Simulation summary

Calculations on Mg2Pt3O8 (C2/m, No. 12) with r²SCAN yield an electronic permittivity by r2SCAN of 5.51.

Calculations on Zr3SnO (Cmcm, No. 63) with r²SCAN yield a volume of 18.2 Å³ per atom.

With r2SCAN+rVV10, we obtain for the (110) face of MgBe4Se5 (Cmc2_1, No. 36) an ionization potential of 6.42 eV.

With r²SCAN, we obtain for CoRu (Pmma, No. 51) a bulk modulus of 249 GPa.